r2SCAN on HSE06 geometries gives Ir on Ga's site in wurtzite GaN (space group P63mc) (charge 0, spin 1, about Cs symmetry, nucleus: Ga with 4 N at 1.91 to 1.95 Å, 3.25 Å from the atom with the most spin, mean of 2 alike) a ⁶⁹Ga nuclear quadrupole coupling eQV_zz/h of -4.66 MHz and a net unpaired spin inside the atomic Voronoi polyhedron of 0.016 electrons.
r2SCAN on HSE06 geometries predicts that gallium-site zinc adjacent to gallium-site zinc (ZnGa–ZnGa) in monoclinic gallium sesquioxide (charge -1, spin 1/2, on the Ga site with 4 O at a mean 1.84 Å and the Ga site with 4 O at a mean 1.84 Å, about Cs symmetry, nucleus: Ga with 6 O at 1.93 to 2.08 Å, 1.97 Å from the atom with the most spin) has a ⁶⁹Ga nuclear quadrupole coupling eQV_zz/h of 11.5 MHz and a net unpaired spin inside the atomic Voronoi polyhedron of -0.006 electrons.